First-principles data

formula & symmetry & case & functional & remark & result \\
\hline
PuSi3 & Pm-3m & - & DFT-HSE06 & not the ground state; doubtful & density of states within about 0.2 eV of the Fermi energy 0.414 states/eV per atom; G_H 54.52 GPa; VRH-averaged elastic modulus E 137.8 GPa; second-order elastic constant C11 191.7 GPa; second-order elastic constant C12 49.70 GPa; second-order elastic constant C44 45.64 GPa \\
Hg3Cu7 & C2/m & - & vdW-DF & - & density of states within about 0.2 eV of the Fermi energy 0.269 states/eV per atom \\
NiAuIn3 & P2/m, monoclinic & - & N12 & - & density of states within about 0.2 eV of the Fermi energy 0.344 states/eV per atom \\
Ag3In4Sn & P4mm, tetragonal & in the Ni3In4Sn lattice & DFT-r2SCAN & doubtful & density of states within about 0.2 eV of the Fermi energy 0.305 states/eV per atom \\
A15 V3Sn & Pm-3n, cubic & -1.2% uniaxial strain parallel to [111] & r2SCAN+SOC & - & density of states within about 0.2 eV of the Fermi energy 1.414 states/eV per atom; elastic strain energy 0.356 meV/atom; applied uniaxial stress (σ > 0 for tension) -0.508 GPa \\
CoPt2Ni5 & I4/mmm & - & r2SCAN+SOC & - & density of states within about 0.2 eV of the Fermi energy 1.005 states/eV per atom; largest single-site spin moment (m_max) 2.089 μ_B; largest single-atom μ_orb (magnitude) 0.066 μ_B \\
In & I4/mmm & +2% uniaxial strain along [001] & DFT-PBEsol & - & density of states within about 0.2 eV of the Fermi energy 0.414 states/eV per atom; average Fermi velocity 15.83 10⁵ m/s \\
PtAg & R-3m, rhombohedral & - & DFT-r2SCAN & - & density of states within about 0.2 eV of the Fermi energy 0.618 states/eV per atom; average Fermi velocity 5.850 10⁵ m/s \\
Nb2GaC (niobium gallium carbide) & R-3m, rhombohedral & - & DFT-r2SCAN & - & density of states within about 0.2 eV of the Fermi energy 0.429 states/eV per atom; average Fermi velocity 5.043 10⁵ m/s \\
CaCu4P2 & R-3m, rhombohedral & - & vdW-DF3-opt2 & - & density of states within about 0.2 eV of the Fermi energy 0.205 states/eV per atom \\
ZrScC4 & P6/mmm, hexagonal & - & LAK & - & density of states within about 0.2 eV of the Fermi energy 0.240 states/eV per atom \\
ZrZn2Ga & P63/mmc, hexagonal & in the ZrCu2Ga lattice & r2SCAN-L & - & density of states within about 0.2 eV of the Fermi energy 0.507 states/eV per atom \\
MnFe3CoNi3 & Imm2, orthorhombic & - & optPBE-vdW & - & density of states within about 0.2 eV of the Fermi energy 1.206 states/eV per atom; spin polarization ratio near the Fermi energy 27.18 %; largest single-site spin moment (m_max) 2.358 μ_B \\
Co2MnNi6 & C2/m, monoclinic & - & DFT-PBEsol & - & density of states within about 0.2 eV of the Fermi energy 1.243 states/eV per atom; spin polarization ratio near the Fermi energy -45.89 %; largest single-site spin moment (m_max) 2.892 μ_B \\
ordered EuS0.5Te0.5 & P4/mmm, tetragonal & +3% uniaxial strain parallel to [100] & DFT-PBEsol & doubtful: the average over energy may be far from the value at the Fermi level itself, and can even change the other way & density of states within about 0.2 eV of the Fermi energy 2.129 states/eV per atom \\
Y3Se2S2 & C2/m, monoclinic & - & BEEF-vdW & - & density of states within about 0.2 eV of the Fermi energy 0.354 states/eV per atom \\
Co3Cu & P-6m2, hexagonal & - & DFT (LDA) & - & density of states within about 0.2 eV of the Fermi energy 0.998 states/eV per atom; average Fermi velocity 2.733 10⁵ m/s; spin polarization ratio near the Fermi energy -60.56 %; largest single-site spin moment (m_max) 1.555 μ_B \\
NbRuFeIn & F-43m, cubic & - & DFT-PBEsol & - & density of states within about 0.2 eV of the Fermi energy 0.260 states/eV per atom; average Fermi velocity 1.984 10⁵ m/s \\
In2S (indium(I) sulfide) & Fmm2, orthorhombic & - & vdW-DF3-opt1 & - & density of states within about 0.2 eV of the Fermi energy 0.245 states/eV per atom; average Fermi velocity 6.537 10⁵ m/s \\
FeB-type titanium monosilicide & Pnma, orthorhombic & +4.5% shear, axes [010] and [001] & DFT (LDA) & - & density of states within about 0.2 eV of the Fermi energy 0.325 states/eV per atom \\
Y2Pt2In & Immm & on the lattice of Y2Ni2In & BEEF-vdW & - & density of states within about 0.2 eV of the Fermi energy 0.646 states/eV per atom \\
Cr2RhPt & Cmmm, orthorhombic & in the V2RhPt lattice & DFT-r2SCAN & - & density of states within about 0.2 eV of the Fermi energy 1.111 states/eV per atom; average Fermi velocity 3.746 10⁵ m/s; spin polarization ratio near the Fermi energy 42.24 %; G_H 110.2 GPa; VRH-averaged elastic modulus E 273.9 GPa; largest single-site spin moment (m_max) 2.943 μ_B \\
SrN & C2/m & +4.5% shear strain between [100] and [010] & DFT-PBEsol & - & density of states within about 0.2 eV of the Fermi energy 0.522 states/eV per atom; elastic strain energy 2.656 meV/atom; τ 0.910 GPa \\
Hf3Ti3CoSb2 & P-62m & - & SG4 & - & density of states within about 0.2 eV of the Fermi energy 0.743 states/eV per atom; G_H 70.78 GPa; VRH-averaged elastic modulus E 180.5 GPa; second-order elastic constant C11 234.2 GPa; second-order elastic constant C12 104.6 GPa; second-order elastic constant C13 84.59 GPa \\